[RPBE + a Boltzmann size-effect model] tetragonal In1 Ru1 Sc2 in P4/mmm, single-crystalline, specularity parameter p = 0, average over crystal orientations (remark: not checked against measurements; its bulk resistivity comes from a calculation that missed its lab check): thin-film resistivity at 295 K and 5 nm thickness = 37.8 micro-ohm cm, thin-film resistivity at 295 K and 10 nm thickness = 26.8 micro-ohm cm, thin-film resistivity at 295 K and 20 nm thickness = 21.0 micro-ohm cm, thin-film resistivity at 295 K and 50 nm thickness = 17.7 micro-ohm cm
[r2SCAN + a Boltzmann size-effect model] LiRhIn2 in Fm-3m, (110) top surface, current in that plane and perpendicular to [1-10], single crystal with fully diffuse surfaces (remark: not checked against measurements; its bulk resistivity comes from a calculation that missed its lab check): thin-film resistivity at 295 K and 5 nm thickness = 16.4 micro-ohm cm, thin-film resistivity at 295 K and 10 nm thickness = 12.8 micro-ohm cm, thin-film resistivity at 295 K and 20 nm thickness = 10.7 micro-ohm cm
[r2SCAN + a Boltzmann size-effect model] Rh2P in Fm-3m, (110) top surface, current along [1-10], single crystal with fully diffuse surfaces (remark: not checked against measurements; its bulk resistivity comes from a calculation that missed its lab check): thin-film resistivity at 295 K and 5 nm thickness = 11.2 micro-ohm cm, thin-film resistivity at 295 K and 10 nm thickness = 7.86 micro-ohm cm, thin-film resistivity at 295 K and 20 nm thickness = 5.93 micro-ohm cm
[PBEsol + a Boltzmann size-effect model] hexagonal Ni3Sn, single-crystalline, specularity parameter p = 0, average over crystal orientations (remark: not checked against measurements; its bulk resistivity comes from a calculation that missed its lab check): thin-film resistivity at 295 K and 5 nm thickness = 28.7 micro-ohm cm, thin-film resistivity at 295 K and 10 nm thickness = 21.2 micro-ohm cm, thin-film resistivity at 295 K and 20 nm thickness = 17.0 micro-ohm cm, thin-film resistivity at 295 K and 50 nm thickness = 14.5 micro-ohm cm
[r2SCAN + a Boltzmann size-effect model] hexagonal In1 Lu1 Pd1 in P-62m, J ∥ [11-20] on (0001), single crystal, Fuchs-Sondheimer-type diffuse surfaces with p = 0 (remark: not checked against measurements; its bulk resistivity comes from a calculation that missed its lab check; the phonons aren't converged): thin-film resistivity at 295 K and 5 nm thickness = 66.5 micro-ohm cm, thin-film resistivity at 295 K and 10 nm thickness = 61.4 micro-ohm cm, thin-film resistivity at 295 K and 20 nm thickness = 58.7 micro-ohm cm
[RPBE + a Boltzmann size-effect model] Ca2MgPt2 in Immm, averaged over orientations, single crystal with fully diffuse surfaces (remark: not checked against measurements; its bulk resistivity comes from a calculation that missed its lab check): thin-film resistivity at 295 K and 5 nm thickness = 24.5 micro-ohm cm, thin-film resistivity at 295 K and 10 nm thickness = 17.3 micro-ohm cm, thin-film resistivity at 295 K and 20 nm thickness = 13.4 micro-ohm cm, thin-film resistivity at 295 K and 50 nm thickness = 10.8 micro-ohm cm
[r2SCAN + a Boltzmann size-effect model] Ni2ScAl in Fm-3m, averaged over orientations, single crystal with fully diffuse surfaces (remark: not checked against measurements; its bulk resistivity comes from a calculation that missed its lab check): thin-film resistivity at 295 K and 5 nm thickness = 24.1 micro-ohm cm, thin-film resistivity at 295 K and 10 nm thickness = 18.6 micro-ohm cm, thin-film resistivity at 295 K and 20 nm thickness = 15.9 micro-ohm cm, thin-film resistivity at 295 K and 50 nm thickness = 14.4 micro-ohm cm
[r2SCAN + a Boltzmann size-effect model] orthorhombic Cu1 Ni2 Ti1 in Pmmn, top surface (011), transport within that plane at right angles to [100], monocrystalline, completely diffuse boundary scattering, cell chosen with a < b (remark: not checked against measurements; its bulk resistivity comes from a calculation that missed its lab check): thin-film resistivity at 295 K and 5 nm thickness = 31.3 micro-ohm cm, thin-film resistivity at 295 K and 10 nm thickness = 25.6 micro-ohm cm, thin-film resistivity at 295 K and 20 nm thickness = 22.2 micro-ohm cm
[r2SCAN + a Boltzmann size-effect model] CrB-type vanadium monoboride, single-crystalline, (100) top surface, in-plane current with I ⟂ [001], specularity parameter p = 0 at all surfaces (remark: not checked against measurements; its bulk resistivity comes from a calculation that missed its lab check): thin-film resistivity at 295 K and 5 nm thickness = 17.9 micro-ohm cm, thin-film resistivity at 295 K and 10 nm thickness = 13.4 micro-ohm cm, thin-film resistivity at 295 K and 20 nm thickness = 11.0 micro-ohm cm
[r2SCAN + a Boltzmann size-effect model] orthorhombic tantalum monoboride in Cmcm, single-crystalline, (010) top surface, in-plane current with I ⟂ [001], specularity parameter p = 0 at all surfaces (remark: not checked against measurements; its bulk resistivity comes from a calculation that missed its lab check): thin-film resistivity at 295 K and 5 nm thickness = 32.2 micro-ohm cm, thin-film resistivity at 295 K and 10 nm thickness = 22.5 micro-ohm cm, thin-film resistivity at 295 K and 20 nm thickness = 17.1 micro-ohm cm
[r2SCAN + a Boltzmann size-effect model] tetragonal Ca1 Cu2 Ge2 in I4/mmm, J ∥ [1-10] on (111), single crystal, Fuchs-Sondheimer-type diffuse surfaces with p = 0 (remark: not checked against measurements; its bulk resistivity comes from a calculation that missed its lab check): thin-film resistivity at 295 K and 5 nm thickness = 25.3 micro-ohm cm, thin-film resistivity at 295 K and 10 nm thickness = 18.6 micro-ohm cm, thin-film resistivity at 295 K and 20 nm thickness = 15.1 micro-ohm cm
[r2SCAN + SOC + a Boltzmann size-effect model] CsCl-type LuPd in Pm-3m, averaged over orientations, single crystal with fully diffuse surfaces (remark: not checked against measurements; its bulk resistivity comes from a calculation that missed its lab check): thin-film resistivity at 295 K and 5 nm thickness = 16.8 micro-ohm cm, thin-film resistivity at 295 K and 10 nm thickness = 12.5 micro-ohm cm, thin-film resistivity at 295 K and 20 nm thickness = 10.2 micro-ohm cm, thin-film resistivity at 295 K and 50 nm thickness = 8.94 micro-ohm cm
[r2SCAN + a Boltzmann size-effect model] γ-titanium monoaluminide in P4/mmm, J ∥ [100] on (001), single crystal, Fuchs-Sondheimer-type diffuse surfaces with p = 0 (remark: not checked against measurements; its bulk resistivity comes from a calculation that missed its lab check): thin-film resistivity at 295 K and 5 nm thickness = 19.5 micro-ohm cm, thin-film resistivity at 295 K and 10 nm thickness = 16.7 micro-ohm cm, thin-film resistivity at 295 K and 20 nm thickness = 15.4 micro-ohm cm
[r2SCAN + a Boltzmann size-effect model] cubic Ag1 Al1 Li2 in F-43m, single-crystalline, (001) top surface, in-plane current with I ⟂ [110], specularity parameter p = 0 at all surfaces (remark: not checked against measurements; its bulk resistivity comes from a calculation that missed its lab check): thin-film resistivity at 295 K and 5 nm thickness = 15.1 micro-ohm cm, thin-film resistivity at 295 K and 10 nm thickness = 11.1 micro-ohm cm, thin-film resistivity at 295 K and 20 nm thickness = 8.84 micro-ohm cm
[r2SCAN + a Boltzmann size-effect model] C54-titanium disilicide, (001) top surface, current along [110], single crystal, fully diffuse surfaces, axes chosen so that a < b < c (remark: not checked against measurements; its bulk resistivity comes from a calculation that missed its lab check): thin-film resistivity at 295 K and 5 nm thickness = 17.6 micro-ohm cm, thin-film resistivity at 295 K and 10 nm thickness = 14.4 micro-ohm cm, thin-film resistivity at 295 K and 20 nm thickness = 12.7 micro-ohm cm
[r2SCAN + a Boltzmann size-effect model] hexagonal Ca1 Ni2 Si1 in P6_3/mmc, single-crystalline, (10-11) top surface, in-plane current with I ⟂ [-12-10], specularity parameter p = 0 at all surfaces (remark: not checked against measurements; its bulk resistivity comes from a calculation that missed its lab check): thin-film resistivity at 295 K and 5 nm thickness = 81.4 micro-ohm cm, thin-film resistivity at 295 K and 10 nm thickness = 59.5 micro-ohm cm, thin-film resistivity at 295 K and 20 nm thickness = 47.6 micro-ohm cm
[r2SCAN + a Boltzmann size-effect model] anti-rutile dititanium nitride, J ∥ [001] on (100), single crystal, Fuchs-Sondheimer-type diffuse surfaces with p = 0 (remark: not checked against measurements; its bulk resistivity comes from a calculation that missed its lab check): thin-film resistivity at 295 K and 5 nm thickness = 17.4 micro-ohm cm, thin-film resistivity at 295 K and 10 nm thickness = 15.1 micro-ohm cm, thin-film resistivity at 295 K and 20 nm thickness = 14.0 micro-ohm cm
[r2SCAN + SOC + a Boltzmann size-effect model] CsCl-type MgRh in Pm-3m, single-crystalline, specularity parameter p = 0, average over crystal orientations (remark: not checked against measurements; its bulk resistivity comes from a calculation that missed its lab check): thin-film resistivity at 295 K and 5 nm thickness = 11.4 micro-ohm cm, thin-film resistivity at 295 K and 10 nm thickness = 8.10 micro-ohm cm, thin-film resistivity at 295 K and 20 nm thickness = 6.25 micro-ohm cm, thin-film resistivity at 295 K and 50 nm thickness = 5.08 micro-ohm cm
[r2SCAN + a Boltzmann size-effect model] hexagonal Ca1 Zn5 in P6/mmm, J ∥ [0001] on (10-10), single crystal, Fuchs-Sondheimer-type diffuse surfaces with p = 0 (remark: not checked against measurements; its bulk resistivity comes from a calculation that missed its lab check): thin-film resistivity at 295 K and 5 nm thickness = 15.3 micro-ohm cm, thin-film resistivity at 295 K and 10 nm thickness = 12.3 micro-ohm cm, thin-film resistivity at 295 K and 20 nm thickness = 10.7 micro-ohm cm
[r2SCAN + a Boltzmann size-effect model] orthorhombic Nb1 Pd2 in Immm, J ∥ [1-10] on (110), single crystal, Fuchs-Sondheimer-type diffuse surfaces with p = 0 (remark: not checked against measurements; its bulk resistivity comes from a calculation that missed its lab check): thin-film resistivity at 295 K and 5 nm thickness = 18.5 micro-ohm cm, thin-film resistivity at 295 K and 10 nm thickness = 14.4 micro-ohm cm, thin-film resistivity at 295 K and 20 nm thickness = 12.3 micro-ohm cm
[r2SCAN + a Boltzmann size-effect model] tetragonal pentamolybdenum trisilicide, single-crystalline, (110) top surface, in-plane current with I ⟂ [001], specularity parameter p = 0 at all surfaces (remark: not checked against measurements; its bulk resistivity comes from a calculation that missed its lab check): thin-film resistivity at 295 K and 5 nm thickness = 49.0 micro-ohm cm, thin-film resistivity at 295 K and 10 nm thickness = 44.2 micro-ohm cm, thin-film resistivity at 295 K and 20 nm thickness = 41.8 micro-ohm cm
[PBEsol + a Boltzmann size-effect model] Ta2N in P-3m1, averaged over orientations, single crystal with fully diffuse surfaces (remark: not checked against measurements; its bulk resistivity comes from a calculation that missed its lab check): thin-film resistivity at 295 K and 5 nm thickness = 25.0 micro-ohm cm, thin-film resistivity at 295 K and 10 nm thickness = 19.9 micro-ohm cm, thin-film resistivity at 295 K and 20 nm thickness = 17.2 micro-ohm cm, thin-film resistivity at 295 K and 50 nm thickness = 15.7 micro-ohm cm
[RPBE + a Boltzmann size-effect model] hexagonal hafnium lead carbide in P6_3/mmc, single-crystalline, specularity parameter p = 0, average over crystal orientations (remark: not checked against measurements; its bulk resistivity comes from a calculation that missed its lab check): thin-film resistivity at 295 K and 5 nm thickness = 52.5 micro-ohm cm, thin-film resistivity at 295 K and 10 nm thickness = 40.5 micro-ohm cm, thin-film resistivity at 295 K and 20 nm thickness = 34.2 micro-ohm cm, thin-film resistivity at 295 K and 50 nm thickness = 30.6 micro-ohm cm
[r2SCAN + a Boltzmann size-effect model] monoclinic Al8 Mo3 in C2/m, single-crystalline, specularity parameter p = 0, average over crystal orientations (remark: not checked against measurements; its bulk resistivity comes from a calculation that missed its lab check; it has a gap in HSE06, so may be no metal): thin-film resistivity at 295 K and 5 nm thickness = 782 micro-ohm cm, thin-film resistivity at 295 K and 10 nm thickness = 547 micro-ohm cm, thin-film resistivity at 295 K and 20 nm thickness = 408 micro-ohm cm, thin-film resistivity at 295 K and 50 nm thickness = 309 micro-ohm cm
[PBEsol + a Boltzmann size-effect model] tetragonal Ni2 Si2 Zr1 in I4/mmm, single-crystalline, specularity parameter p = 0, average over crystal orientations (remark: not checked against measurements; its bulk resistivity comes from a calculation that missed its lab check): thin-film resistivity at 295 K and 5 nm thickness = 23.0 micro-ohm cm, thin-film resistivity at 295 K and 10 nm thickness = 18.1 micro-ohm cm, thin-film resistivity at 295 K and 20 nm thickness = 15.4 micro-ohm cm, thin-film resistivity at 295 K and 50 nm thickness = 13.9 micro-ohm cm
[r2SCAN + a Boltzmann size-effect model] tetragonal Lu1 Os2 Si2 in I4/mmm, single-crystalline, (110) top surface, in-plane current with I ⟂ [1-11], specularity parameter p = 0 at all surfaces (remark: not checked against measurements; its bulk resistivity comes from a calculation that missed its lab check): thin-film resistivity at 295 K and 5 nm thickness = 28.5 micro-ohm cm, thin-film resistivity at 295 K and 10 nm thickness = 24.5 micro-ohm cm, thin-film resistivity at 295 K and 20 nm thickness = 22.4 micro-ohm cm
[r2SCAN + a Boltzmann size-effect model] tetragonal Ru2 Si2 Y1 in I4/mmm, single-crystalline, specularity parameter p = 0, average over crystal orientations (remark: not checked against measurements; its bulk resistivity comes from a calculation that missed its lab check): thin-film resistivity at 295 K and 5 nm thickness = 29.5 micro-ohm cm, thin-film resistivity at 295 K and 10 nm thickness = 22.8 micro-ohm cm, thin-film resistivity at 295 K and 20 nm thickness = 19.2 micro-ohm cm, thin-film resistivity at 295 K and 50 nm thickness = 17.2 micro-ohm cm
[r2SCAN + a Boltzmann size-effect model] tetragonal Ag1 Pt5 Si1 in P4/mmm, single-crystalline, (111) top surface, in-plane current with I ⟂ [1-10], specularity parameter p = 0 at all surfaces (remark: not checked against measurements; its bulk resistivity comes from a calculation that missed its lab check): thin-film resistivity at 295 K and 5 nm thickness = 22.9 micro-ohm cm, thin-film resistivity at 295 K and 10 nm thickness = 19.0 micro-ohm cm, thin-film resistivity at 295 K and 20 nm thickness = 16.8 micro-ohm cm
[r2SCAN + SOC + a Boltzmann size-effect model] delta-Pd2Al3 in P-3m1, averaged over orientations, single crystal with fully diffuse surfaces (remark: not checked against measurements; its bulk resistivity comes from a calculation that missed its lab check): thin-film resistivity at 295 K and 5 nm thickness = 20.2 micro-ohm cm, thin-film resistivity at 295 K and 10 nm thickness = 13.9 micro-ohm cm, thin-film resistivity at 295 K and 20 nm thickness = 10.3 micro-ohm cm, thin-film resistivity at 295 K and 50 nm thickness = 7.95 micro-ohm cm
[RPBE + a Boltzmann size-effect model] tetragonal Ca1 Ge2 Rh2 in I4/mmm, single-crystalline, specularity parameter p = 0, average over crystal orientations (remark: not checked against measurements; its bulk resistivity comes from a calculation that missed its lab check): thin-film resistivity at 295 K and 5 nm thickness = 34.0 micro-ohm cm, thin-film resistivity at 295 K and 10 nm thickness = 25.2 micro-ohm cm, thin-film resistivity at 295 K and 20 nm thickness = 20.4 micro-ohm cm, thin-film resistivity at 295 K and 50 nm thickness = 17.5 micro-ohm cm
[r2SCAN + a Boltzmann size-effect model] hexagonal C1 In1 Ti2 in P6_3/mmc, J ∥ [11-20] on (0001), single crystal, Fuchs-Sondheimer-type diffuse surfaces with p = 0 (remark: not checked against measurements; its bulk resistivity comes from a calculation that missed its lab check): thin-film resistivity at 295 K and 5 nm thickness = 13.5 micro-ohm cm, thin-film resistivity at 295 K and 10 nm thickness = 11.2 micro-ohm cm, thin-film resistivity at 295 K and 20 nm thickness = 9.81 micro-ohm cm
[r2SCAN + a Boltzmann size-effect model] cubic Ca1 Cu4 In1 in F-43m, single-crystalline, (110) top surface, in-plane current with I ⟂ [1-10], specularity parameter p = 0 at all surfaces (remark: not checked against measurements; its bulk resistivity comes from a calculation that missed its lab check): thin-film resistivity at 295 K and 5 nm thickness = 27.6 micro-ohm cm, thin-film resistivity at 295 K and 10 nm thickness = 20.8 micro-ohm cm, thin-film resistivity at 295 K and 20 nm thickness = 17.3 micro-ohm cm